Relaxed structures from a DFT study of interstitial H near the interface of Al2O3 on Al0.25Ga0.75N(0001)

They can include metastable forms and reference structures, such as a clean host or a free molecule. Learned potentials proposed many of the starting structures, and made any amorphous part.

A periodic cell (Al71Ga56H5N75O79, net moment 1 μB), relaxed in HSE06:
286
Lattice="11.4785 0 0 -0.4415 11.47 0 -0.3357 -0.4538 23.5157" pbc="T T T"
N 3.487 0.886 0.012
N 5.575 3.175 0.033
N 2.525 3.997 0.11
N 10.94 4.791 0.105
N 7.837 5.494 0.068
N 0.799 10.089 0.064
N 0.353 1.681 0.202
N 8.719 2.396 0.151
N 4.707 6.29 0.196
N 6.917 8.592 0.186
N 3.945 9.335 0.243
N 6.532 0.163 0.317
N 1.731 7.081 0.272
N 10.038 7.843 0.327
N 9.111 10.92 0.327
Al 5.17 1.457 0.724
Ga 2.179 2.179 0.72
Ga 10.471 3.004 0.748
Ga 7.344 3.717 0.684
Ga 4.318 4.462 0.752
Ga 1.212 5.253 0.786
Ga 9.565 5.998 0.804
Ga 6.532 6.763 0.778
Al 3.484 7.579 0.83
Ga 2.563 10.625 0.755
Ga 10.953 11.338 0.807
Al 8.279 0.717 0.88
Ga 0.354 8.35 0.854
Ga 8.663 9.091 0.898
Al 5.661 9.836 0.858
N 5.166 1.39 2.67
N 2.147 2.17 2.698
N 10.507 2.965 2.703
N 7.394 3.724 2.686
N 4.321 4.477 2.706
N 1.209 5.294 2.732
N 6.512 6.797 2.735
N 3.398 7.586 2.71
N 5.657 9.892 2.745
N 2.544 10.672 2.718
N 8.236 0.68 2.759
N 9.6 6.013 2.761
N 0.393 8.301 2.796
N 8.72 9.088 2.815
N 10.944 11.368 2.751
Al 6.498 0.182 3.335
Al 3.436 0.933 3.333
Ga 8.729 2.473 3.35
Ga 5.636 3.189 3.313
Ga 2.543 3.981 3.333
Ga 4.736 6.282 3.344
Ga 3.864 9.374 3.34
Ga 0.36 1.696 3.35
Ga 10.934 4.743 3.373
Ga 7.821 5.502 3.354
Al 1.69 7.031 3.37
Ga 10.066 7.803 3.379
Ga 6.946 8.576 3.402
Ga 0.805 10.111 3.394
Ga 9.158 10.887 3.389
H 2.959 5.796 4.247
N 6.517 0.179 5.238
N 3.401 0.894 5.252
N 0.306 1.72 5.31
N 8.778 2.475 5.311
N 5.641 3.213 5.275
N 2.535 3.96 5.308
N 10.922 4.705 5.337
N 7.81 5.543 5.31
N 4.807 6.32 5.325
N 1.647 7.047 5.292
N 10.027 7.838 5.332
N 3.836 9.387 5.295
N 0.82 10.13 5.342
N 9.168 10.839 5.344
N 6.986 8.565 5.354
Ga 8.281 0.68 5.921
Ga 5.172 1.428 5.896
Ga 2.089 2.177 5.948
Al 10.499 2.956 5.943
Ga 7.411 3.733 5.913
Ga 4.32 4.502 5.893
Ga 9.602 6.025 5.918
Al 6.541 6.809 5.913
Ga 3.429 7.588 5.922
Ga 0.33 8.34 5.942
Al 8.73 9.087 5.928
Ga 5.629 9.869 5.91
Al 2.548 10.63 5.921
Ga 11.383 -0.08 5.959
Ga 1.212 5.249 5.956
N 5.158 1.445 7.849
N 4.269 4.495 7.833
N 6.537 6.808 7.801
N 8.752 9.1 7.825
N 2.565 10.607 7.823
N -0.059 -0.05 7.918
N 8.283 0.706 7.881
N 2.056 2.224 7.925
N 10.498 2.905 7.856
N 7.436 3.701 7.867
N 1.249 5.225 7.929
N 9.618 6.012 7.861
N 3.432 7.623 7.872
N 0.344 8.318 7.89
N 5.584 9.877 7.859
Ga 5.627 3.234 8.437
Ga 4.76 6.299 8.412
Ga 6.961 8.621 8.437
Ga 6.5 0.193 8.498
Ga 3.396 0.92 8.508
Al 0.328 1.689 8.542
Al 8.747 2.449 8.455
Al 2.571 3.968 8.477
Ga 10.905 4.718 8.504
Ga 7.842 5.522 8.466
Ga 1.677 7.054 8.505
Ga 10.054 7.793 8.505
Al 3.856 9.38 8.468
Ga 0.808 10.097 8.536
Ga 9.194 10.886 8.497
N 8.776 2.472 10.339
N 4.77 6.279 10.332
N 5.604 3.27 10.373
N 2.652 3.98 10.388
N 7.811 5.537 10.415
N 6.939 8.7 10.371
N 3.854 9.415 10.364
N 9.215 10.884 10.445
N 6.461 0.207 10.46
N 3.367 0.892 10.478
N 0.303 1.682 10.493
N 10.875 4.699 10.475
N 1.694 7.029 10.479
N 10.061 7.76 10.451
N 0.851 10.045 10.501
Ga 7.404 3.716 10.914
Ga 1.234 5.2 10.887
Ga 5.123 1.514 11.024
Al 10.457 2.933 11.04
Al 4.384 4.561 10.983
Ga 6.505 6.867 10.956
Ga 3.497 7.598 10.967
Ga 8.748 9.108 10.999
Al 5.594 9.909 10.985
Ga 8.282 0.689 11.052
Ga 2.084 2.23 11.063
Ga 0.34 8.255 11.142
Al 2.554 10.601 11.109
Ga -0.059 -0.184 11.181
Ga 9.538 6.01 11.17
H 8.321 0.718 12.591
O 7.335 3.365 12.746
O 4.738 4.759 12.749
O 1.156 4.989 12.717
O 6.607 7.349 12.72
O 5.334 9.907 12.725
O 4.739 2.02 12.843
O 3.884 7.48 12.769
O 9.076 8.958 12.82
O 10.405 2.976 12.866
O 2.593 10.785 12.905
O 1.878 2.427 12.986
O 9.006 6.111 13.004
O 0.239 7.872 13.045
O -0.238 10.726 12.987
Al 5.692 3.381 13.625
Al 8.165 7.646 13.555
Al 8.756 2.847 13.746
Al 0.512 3.561 13.664
Al 5.329 8.293 13.69
Al 3.998 6.04 13.793
Al 0.838 6.37 13.783
Al 4.167 10.733 13.832
Al 10.581 9.192 13.943
Al 3.327 2.158 13.981
Al 1.143 11.15 14.187
O 8.696 1.277 14.619
O -0.364 5.353 14.593
O 2.414 6.168 14.644
O 5.551 0.398 14.813
O 4.156 3.523 14.844
Al 9.334 5.703 14.793
O 6.974 8.56 14.75
O 5.111 6.779 14.909
O 4.25 9.304 14.863
O 3.108 0.682 14.989
O 9.026 3.953 15.047
O 9.597 7.599 14.986
O 0.447 0.796 15.064
O 6.698 2.908 15.08
O 0.75 9.645 15.12
O 9.485 10.193 15.112
Al 10.174 0.445 15.257
Al 7.052 1.081 15.431
O 0.844 3.349 15.396
O 7.525 5.85 15.531
Al 8.016 9.539 15.835
Al 6.516 7.238 16.003
Al 7.505 4.136 16.179
Al -0.116 4.739 16.324
Al 4.521 0.749 16.351
Al 2.361 6.344 16.415
O 7.279 11.007 16.401
Al 0.553 1.928 16.554
Al 4.357 3.854 16.587
Al 4.033 9.025 16.552
O 2.518 8.096 16.725
O 10.314 1.285 16.776
O 9.751 5.687 16.814
Al 0.991 9.103 16.768
O 0.746 6.138 16.862
Al 9.647 7.468 16.907
O 6.159 1.329 17.03
O 7.99 8.171 16.976
O 3.822 2.259 17.133
O 5.934 4.411 17.229
O 5.313 7.942 17.219
O 3.272 5.109 17.285
O 10.808 8.772 17.298
O 3.956 10.656 17.294
O -0.203 3.411 17.55
O 8.494 3.701 17.664
Al 7.169 0.279 17.924
Al 9.613 2.383 17.949
O 1.51 1.327 17.997
O 1.563 9.801 18.357
O 8.491 1.099 18.643
Al 9.08 5.242 18.555
Al 3.265 2.232 18.811
O 9.725 7.108 18.857
Al 5.064 7.583 18.942
Al 10.281 9.21 18.971
Al 1.521 -0.087 19.097
Al 5.887 4.544 19.05
O 5.903 10.701 19.083
O 2.104 3.59 19.213
Al 2.924 5.219 19.239
O 8.684 10.015 19.217
Al 4.083 10.567 19.209
O -0.634 10.923 19.18
Al 0.276 3.361 19.332
O 4.646 5.919 19.299
O 3.738 8.73 19.259
O 1.68 6.561 19.353
O 3.394 0.521 19.464
O 10.553 2.061 19.478
O 4.784 3.193 19.527
O 10.64 4.839 19.497
Al 1.939 8.365 19.522
Al 9.844 0.39 19.564
O 7.526 5.118 19.571
Al -0.188 6.571 19.691
Al 7.107 9.602 19.725
O 6.488 8.014 19.808
O 0.113 8.426 19.953
O 1.581 -0.35 21.015
O 6.706 1.997 21.218
O 0.54 3.525 21.213
O 3.039 5.036 21.168
O 3.979 10.529 21.183
O 9.283 0.524 21.289
O 2.043 8.586 21.341
O 3.399 2.198 21.42
Al 5.219 2.851 21.414
O 5.786 4.676 21.417
Al 3.177 0.372 21.544
O 8.922 3.762 21.472
Al 7.582 5.042 21.511
O 10.805 6.284 21.453
O 7.23 9.671 21.495
O 8.009 6.839 21.606
O 4.815 7.556 21.595
O 10.017 9.193 21.624
Al 0.47 9.516 21.628
Al 2.234 3.551 21.741
Al 10.581 4.46 21.702
Al 8.321 2.034 21.771
Al 4.462 5.81 21.844
Al 6.617 7.989 21.755
Al 3.665 8.922 21.894
Al 9.62 7.456 22.015
Al 8.741 10.391 22.023
H 0.011 1.204 22.698
H 6.226 -0.31 22.809
H 1.36 6.656 22.769

A periodic cell (Al71Ga56H5N75O79, net moment 1 μB), relaxed in HSE06:
286
Lattice="11.4785 0 0 -0.4415 11.47 0 -0.3357 -0.4538 23.5157" pbc="T T T"
N 0.323 1.674 0.133
N 8.715 2.397 0.142
N 2.525 3.998 0.084
N 10.921 4.793 0.061
N 7.834 5.494 0.062
N 0.799 10.098 0.057
N 4.713 6.306 0.157
N 1.739 7.113 0.223
N 6.919 8.595 0.182
N 3.95 9.331 0.244
N 6.535 0.16 0.313
N 10.039 7.845 0.322
N 9.109 10.92 0.324
Ga 2.162 2.133 0.598
Al 5.171 1.454 0.703
Ga 10.471 3.009 0.727
Ga 7.346 3.716 0.678
Ga 4.351 4.473 0.674
Ga 1.188 5.295 0.688
Ga 2.567 10.623 0.748
Ga 9.565 6 0.796
Ga 6.532 6.765 0.77
Al 3.487 7.574 0.825
Ga 0.354 8.359 0.845
Ga 10.95 11.344 0.8
Al 8.279 0.719 0.877
Ga 8.664 9.093 0.895
Al 5.664 9.836 0.858
N 2.131 2.089 2.55
N 4.358 4.5 2.618
N 1.193 5.353 2.628
N 5.161 1.396 2.657
N 10.518 2.974 2.688
N 7.391 3.721 2.681
N 6.512 6.799 2.73
N 3.393 7.552 2.719
N 5.654 9.891 2.745
N 2.552 10.66 2.713
N 10.939 11.375 2.745
N 8.235 0.685 2.757
N 9.604 6.01 2.756
N 0.389 8.313 2.788
N 8.718 9.089 2.812
Ga 2.528 3.959 2.96
Al 6.493 0.187 3.33
Al 3.428 0.935 3.308
Ga 0.377 1.707 3.334
Ga 8.736 2.479 3.343
Ga 5.622 3.198 3.303
Ga 7.823 5.501 3.346
Ga 4.74 6.268 3.335
Ga 3.862 9.358 3.339
Ga 10.964 4.751 3.359
Al 1.673 7.036 3.352
Ga 10.064 7.803 3.373
Ga 6.946 8.577 3.398
Ga 0.804 10.121 3.387
Ga 9.157 10.89 3.385
H 2.455 3.935 4.748
N 6.51 0.185 5.236
N 3.387 0.904 5.247
N 0.321 1.723 5.308
N 8.788 2.479 5.308
N 5.633 3.222 5.274
N 10.934 4.714 5.336
N 7.804 5.543 5.306
N 4.788 6.304 5.305
N 1.655 7.021 5.268
N 10.031 7.837 5.329
N 3.833 9.378 5.294
N 0.82 10.129 5.338
N 9.165 10.839 5.341
N 6.982 8.563 5.352
N 2.538 3.979 5.799
Ga 8.28 0.683 5.918
Ga 5.163 1.435 5.899
Al 10.511 2.961 5.946
Ga 7.417 3.73 5.912
Ga 9.595 6.026 5.915
Al 6.526 6.809 5.905
Ga 3.421 7.572 5.916
Ga 0.343 8.332 5.931
Al 8.729 9.085 5.925
Ga 5.626 9.87 5.908
Al 2.549 10.627 5.918
Ga 11.379 -0.083 5.957
Ga 4.379 4.524 5.985
Ga 2.073 2.117 6.056
Ga 1.162 5.309 6.064
N 6.532 6.812 7.796
N 8.752 9.099 7.823
N 2.568 10.605 7.824
N -0.064 -0.05 7.919
N 8.283 0.707 7.88
N 5.155 1.448 7.856
N 10.505 2.906 7.864
N 7.443 3.698 7.869
N 4.312 4.508 7.913
N 9.612 6.012 7.862
N 3.429 7.619 7.873
N 0.347 8.322 7.885
N 5.583 9.877 7.858
N 2.048 2.188 8.011
N 1.22 5.256 8.019
Ga 4.767 6.315 8.447
Ga 6.962 8.621 8.436
Ga 6.5 0.193 8.499
Ga 3.406 0.904 8.546
Al 8.752 2.449 8.46
Ga 5.645 3.227 8.472
Al 2.573 3.97 8.478
Ga 10.884 4.72 8.541
Ga 7.836 5.525 8.467
Ga 1.676 7.076 8.546
Ga 10.056 7.794 8.504
Al 3.856 9.376 8.468
Ga 0.806 10.1 8.536
Ga 9.19 10.884 8.497
Al 0.316 1.679 8.579
N 8.778 2.47 10.345
N 5.614 3.263 10.402
N 2.654 3.98 10.401
N 7.81 5.539 10.418
N 4.772 6.29 10.36
N 6.94 8.7 10.372
N 3.855 9.415 10.368
N 9.215 10.882 10.445
N 6.464 0.204 10.462
N 3.378 0.885 10.508
N 0.296 1.679 10.522
N 10.865 4.697 10.504
N 1.696 7.039 10.511
N 10.063 7.76 10.454
N 0.85 10.047 10.504
Ga 7.412 3.718 10.928
Ga 1.235 5.2 10.892
Ga 5.133 1.508 11.047
Al 4.386 4.562 10.99
Ga 6.508 6.871 10.968
Ga 3.498 7.605 10.991
Ga 8.748 9.108 11
Al 5.595 9.908 10.988
Ga 8.283 0.687 11.055
Ga 2.087 2.23 11.069
Al 10.452 2.93 11.062
Al 2.554 10.597 11.121
Ga -0.062 -0.185 11.191
Ga 9.535 6.014 11.181
Ga 0.337 8.261 11.156
H 8.32 0.712 12.595
O 1.155 4.986 12.725
O 6.609 7.355 12.729
O 5.333 9.909 12.729
O 7.344 3.371 12.76
O 4.741 4.762 12.758
O 3.883 7.485 12.789
O 9.077 8.961 12.823
O 4.747 2.02 12.861
O 10.406 2.972 12.884
O 2.591 10.776 12.917
O 1.883 2.425 12.996
O 9.003 6.115 13.012
O -0.239 10.725 12.994
O 0.235 7.874 13.056
Al 5.696 3.386 13.632
Al 8.166 7.652 13.563
Al 0.519 3.554 13.667
Al 5.33 8.295 13.699
Al 8.76 2.851 13.761
Al 4.001 6.039 13.803
Al 0.838 6.369 13.786
Al 4.167 10.732 13.838
Al 10.582 9.194 13.95
Al 3.331 2.161 13.99
Al 1.144 11.151 14.191
O 8.696 1.278 14.624
O -0.366 5.364 14.603
O 2.413 6.165 14.649
O 5.553 0.396 14.818
Al 9.333 5.707 14.798
O 6.974 8.564 14.757
O 4.156 3.529 14.851
O 5.114 6.777 14.918
O 4.254 9.305 14.871
O 3.109 0.683 14.995
O 9.593 7.604 14.991
O 0.448 0.798 15.068
O 6.7 2.911 15.088
O 9.031 3.957 15.06
O 0.75 9.647 15.123
O 9.486 10.195 15.117
Al 10.175 0.447 15.259
Al 7.052 1.082 15.435
O 0.845 3.353 15.401
O 7.528 5.852 15.537
Al 8.017 9.542 15.841
Al 6.518 7.239 16.009
Al 7.506 4.139 16.186
Al -0.119 4.741 16.326
Al 4.522 0.75 16.353
Al 2.359 6.344 16.418
O 7.281 11.011 16.404
Al 0.553 1.931 16.556
Al 4.36 3.856 16.592
Al 4.033 9.022 16.557
O 2.517 8.095 16.724
O 10.315 1.288 16.777
O 9.75 5.691 16.822
Al 0.992 9.104 16.768
O 0.748 6.132 16.876
Al 9.646 7.471 16.909
O 6.157 1.331 17.034
O 7.991 8.175 16.983
O 3.821 2.261 17.134
O 5.935 4.417 17.233
O 5.315 7.942 17.222
O 3.276 5.113 17.291
O 10.811 8.771 17.298
O 3.958 10.656 17.293
O -0.206 3.415 17.552
O 8.493 3.703 17.67
Al 7.17 0.283 17.925
O 1.51 1.333 18.001
Al 9.612 2.385 17.951
O 1.566 9.804 18.351
O 8.491 1.102 18.643
Al 9.078 5.246 18.556
Al 3.271 2.234 18.814
O 9.728 7.113 18.859
Al 5.07 7.585 18.944
Al 10.283 9.211 18.97
Al 1.521 -0.087 19.09
Al 5.891 4.548 19.053
O 5.907 10.697 19.076
O 2.108 3.592 19.214
Al 2.923 5.224 19.23
O 3.738 8.727 19.244
O 8.688 10.018 19.212
Al 4.09 10.562 19.2
O -0.633 10.925 19.171
Al 0.279 3.355 19.326
O 4.648 5.923 19.309
O 1.68 6.566 19.351
O 3.403 0.519 19.459
O 10.554 2.06 19.477
O 4.789 3.193 19.519
O 10.635 4.836 19.507
Al 1.943 8.369 19.518
Al 9.845 0.389 19.559
O 7.526 5.132 19.566
Al -0.185 6.577 19.687
Al 7.112 9.601 19.719
O 6.499 8.012 19.801
O 0.118 8.432 19.951
O 1.586 -0.351 20.999
O 6.706 1.977 21.191
O 0.538 3.524 21.2
O 3.039 5.043 21.153
O 3.992 10.52 21.163
O 9.287 0.523 21.284
O 2.048 8.591 21.337
O 3.398 2.198 21.397
Al 5.227 2.841 21.398
O 5.789 4.672 21.401
O 10.805 6.291 21.444
Al 3.193 0.364 21.509
O 8.906 3.757 21.45
Al 7.58 5.045 21.507
O 7.232 9.675 21.49
O 8.011 6.841 21.605
O 4.822 7.569 21.576
O 10.019 9.196 21.619
Al 0.472 9.52 21.621
Al 2.235 3.555 21.708
Al 10.566 4.461 21.657
Al 8.315 2.029 21.758
Al 4.468 5.822 21.806
Al 6.622 7.995 21.752
Al 3.67 8.925 21.894
Al 9.622 7.459 22.011
Al 8.742 10.392 22.021
H -0.079 1.183 22.632
H 1.389 6.737 22.722
H 6.232 -0.317 22.805
N 3.171 0.412 23.477
N 5.251 2.709 23.509

A periodic cell (Al71Ga56H5N75O79, charge -1), relaxed in HSE06:
286
Lattice="11.4785 0 0 -0.4415 11.47 0 -0.3357 -0.4538 23.5157" pbc="T T T"
N 3.487 0.894 0.015
N 5.582 3.167 0.002
N 8.719 2.391 0.149
N 2.523 3.997 0.097
N 10.926 4.784 0.092
N 7.829 5.495 0.067
N 0.804 10.082 0.073
N 0.359 1.677 0.215
N 4.704 6.291 0.178
N 6.92 8.587 0.192
N 3.955 9.353 0.225
N 6.539 0.164 0.317
N 1.735 7.078 0.252
N 10.048 7.839 0.338
N 9.117 10.916 0.336
Al 5.173 1.456 0.725
Ga 7.345 3.715 0.688
Ga 4.322 4.457 0.74
Ga 2.182 2.195 0.752
Ga 10.472 2.999 0.755
Ga 1.201 5.251 0.777
Ga 9.56 5.995 0.814
Ga 6.514 6.757 0.804
Al 3.486 7.594 0.815
Ga 2.568 10.63 0.765
Ga 10.962 11.332 0.824
Al 8.284 0.714 0.888
Ga 0.374 8.332 0.888
Ga 8.668 9.083 0.913
Al 5.666 9.837 0.863
N 5.173 1.381 2.669
N 2.156 2.202 2.718
N 10.5 2.949 2.706
N 7.403 3.717 2.685
N 4.357 4.439 2.661
N 1.147 5.274 2.69
N 3.413 7.657 2.662
N 5.671 9.898 2.747
N 2.543 10.693 2.722
N 8.241 0.676 2.765
N 9.578 6.011 2.766
N 6.471 6.786 2.754
N 0.427 8.266 2.823
N 8.724 9.077 2.827
N 10.952 11.36 2.764
Al 6.502 0.18 3.339
Al 3.432 0.953 3.338
Ga 5.641 3.183 3.306
Ga 3.868 9.391 3.333
Ga 0.378 1.702 3.354
Ga 8.731 2.468 3.355
Ga 2.562 4.085 3.369
Ga 10.918 4.737 3.364
Ga 7.794 5.508 3.358
Ga 4.623 6.261 3.386
Al 1.791 6.938 3.422
Ga 10.089 7.793 3.386
Ga 6.938 8.557 3.405
Ga 0.816 10.086 3.401
Ga 9.164 10.879 3.395
H 2.98 5.803 4.033
N 6.516 0.18 5.245
N 3.403 0.891 5.261
N 0.303 1.718 5.318
N 8.777 2.477 5.319
N 5.637 3.218 5.276
N 2.53 3.938 5.345
N 10.925 4.705 5.338
N 7.814 5.543 5.32
N 1.622 7.071 5.344
N 10.022 7.841 5.343
N 3.835 9.385 5.298
N 4.833 6.33 5.371
N 6.988 8.569 5.364
N 0.818 10.135 5.353
N 9.167 10.84 5.352
Ga 8.281 0.681 5.922
Ga 5.169 1.434 5.895
Al 10.502 2.961 5.942
Ga 7.406 3.736 5.912
Ga 4.307 4.519 5.887
Ga 1.228 5.258 5.948
Ga 9.608 6.024 5.916
Al 6.547 6.813 5.925
Ga 3.423 7.572 5.918
Al 8.728 9.088 5.929
Ga 5.624 9.865 5.908
Al 2.549 10.626 5.921
Ga 11.384 -0.078 5.958
Ga 2.088 2.175 5.954
Ga 0.326 8.343 5.953
N 4.27 4.496 7.842
N 6.546 6.813 7.819
N 8.75 9.103 7.833
N 2.565 10.607 7.83
N -0.061 -0.048 7.925
N 8.282 0.707 7.887
N 5.158 1.447 7.854
N 2.054 2.219 7.942
N 10.497 2.906 7.861
N 7.436 3.702 7.873
N 1.248 5.226 7.941
N 9.62 6.013 7.867
N 3.432 7.626 7.884
N 0.337 8.327 7.911
N 5.583 9.878 7.865
Ga 5.624 3.238 8.435
Ga 4.761 6.301 8.406
Ga 6.961 8.624 8.44
Ga 6.498 0.194 8.496
Ga 3.395 0.92 8.509
Al 0.327 1.69 8.543
Al 8.747 2.452 8.454
Al 2.571 3.968 8.473
Ga 10.908 4.72 8.502
Ga 7.846 5.523 8.468
Ga 1.675 7.057 8.499
Ga 10.052 7.796 8.507
Al 3.855 9.379 8.468
Ga 0.806 10.101 8.538
Ga 9.193 10.888 8.497
N 8.775 2.473 10.342
N 4.77 6.28 10.335
N 5.603 3.27 10.378
N 2.652 3.98 10.393
N 7.812 5.536 10.421
N 6.938 8.703 10.379
N 3.854 9.418 10.37
N 9.214 10.885 10.449
N 6.461 0.208 10.464
N 3.368 0.891 10.485
N 0.301 1.683 10.5
N 10.873 4.7 10.479
N 1.693 7.03 10.485
N 10.057 7.76 10.46
N 0.851 10.048 10.509
Ga 7.403 3.717 10.914
Ga 1.234 5.201 10.883
Ga 5.123 1.515 11.024
Al 10.456 2.934 11.039
Al 4.383 4.563 10.98
Ga 6.504 6.869 10.954
Ga 3.496 7.598 10.964
Ga 8.746 9.11 11
Al 5.593 9.911 10.986
Ga 8.281 0.691 11.05
Ga 2.084 2.231 11.059
Ga 0.339 8.256 11.14
Al 2.554 10.602 11.111
Ga -0.06 -0.182 11.182
Ga 9.538 6.01 11.171
H 8.32 0.725 12.591
O 1.153 4.987 12.717
O 6.605 7.347 12.723
O 5.335 9.908 12.729
O 4.739 2.019 12.849
O 7.333 3.366 12.75
O 4.734 4.758 12.752
O 3.883 7.482 12.77
O 9.072 8.96 12.825
O 10.404 2.974 12.868
O 2.592 10.786 12.912
O 1.879 2.425 12.988
O 9.004 6.111 13.01
O 0.236 7.873 13.05
O -0.242 10.726 12.991
Al 5.69 3.381 13.626
Al 8.163 7.646 13.555
Al 8.755 2.847 13.745
Al 0.513 3.557 13.66
Al 5.328 8.292 13.69
Al 3.996 6.041 13.792
Al 0.834 6.368 13.78
Al 4.167 10.731 13.834
Al 10.579 9.192 13.942
Al 3.326 2.158 13.983
Al 1.14 11.152 14.188
O 8.691 1.277 14.619
O -0.368 5.355 14.594
O 2.412 6.169 14.642
O 5.546 0.398 14.817
O 4.154 3.522 14.849
Al 9.331 5.704 14.796
O 6.971 8.559 14.752
O 5.108 6.778 14.911
O 4.251 9.303 14.867
O 3.102 0.686 14.996
O 9.021 3.953 15.047
O 9.594 7.601 14.989
O 0.441 0.799 15.059
O 6.693 2.907 15.084
O 0.75 9.649 15.123
O 9.483 10.193 15.114
Al 10.17 0.446 15.253
Al 7.047 1.081 15.434
O 0.842 3.35 15.394
O 7.521 5.848 15.534
Al 8.016 9.536 15.836
Al 6.513 7.237 16.006
Al 7.501 4.135 16.183
Al -0.118 4.738 16.322
Al 4.516 0.751 16.357
Al 2.36 6.345 16.413
O 7.276 11.004 16.4
Al 0.55 1.927 16.552
Al 4.358 3.853 16.592
Al 4.032 9.024 16.556
O 2.516 8.097 16.722
O 10.308 1.286 16.77
O 9.748 5.687 16.811
Al 0.989 9.105 16.771
O 0.745 6.137 16.859
Al 9.646 7.468 16.91
O 6.158 1.326 17.034
O 7.988 8.169 16.976
O 3.821 2.26 17.141
O 5.934 4.41 17.237
O 5.312 7.942 17.221
O 3.273 5.112 17.281
O 10.806 8.775 17.298
O 3.956 10.655 17.294
O -0.206 3.409 17.545
O 8.494 3.699 17.663
Al 7.17 0.275 17.926
Al 9.613 2.381 17.949
O 1.496 1.317 17.986
O 1.562 9.8 18.356
O 8.493 1.096 18.641
Al 9.079 5.242 18.555
Al 3.284 2.239 18.83
O 9.725 7.11 18.85
Al 5.067 7.586 18.948
Al 10.281 9.209 18.976
Al 1.523 -0.085 19.095
Al 5.89 4.548 19.065
O 5.904 10.698 19.084
O 2.105 3.589 19.198
Al 2.923 5.22 19.239
O 8.683 10.014 19.21
Al 4.082 10.57 19.212
O -0.634 10.921 19.183
Al 0.277 3.362 19.328
O 4.645 5.922 19.294
O 1.68 6.562 19.349
O 3.737 8.732 19.253
O 3.389 0.52 19.45
O 10.554 2.06 19.475
O 4.789 3.191 19.527
O 10.642 4.841 19.482
Al 1.937 8.366 19.523
Al 9.845 0.388 19.567
O 7.531 5.126 19.568
Al -0.191 6.57 19.691
Al 7.11 9.602 19.732
O 6.495 8.013 19.806
O 0.113 8.421 19.951
O 1.581 -0.35 21.016
O 6.713 1.991 21.196
O 0.54 3.531 21.201
O 3.043 5.032 21.155
O 3.977 10.538 21.172
O 9.284 0.519 21.289
O 2.047 8.591 21.335
O 3.394 2.196 21.4
Al 5.229 2.843 21.43
O 5.79 4.677 21.397
O 10.799 6.279 21.447
O 8.918 3.759 21.46
Al 7.584 5.045 21.523
O 7.235 9.669 21.499
Al 3.171 0.375 21.56
O 8.017 6.842 21.608
O 4.819 7.56 21.581
O 10.021 9.191 21.625
Al 0.475 9.515 21.644
Al 2.232 3.551 21.742
Al 10.576 4.455 21.707
Al 8.32 2.031 21.773
Al 4.463 5.811 21.838
Al 6.622 7.987 21.77
Al 3.671 8.931 21.889
Al 9.628 7.454 22.031
Al 8.747 10.389 22.036
H 0.026 1.199 22.712
H 6.235 -0.308 22.809
H 1.353 6.657 22.751
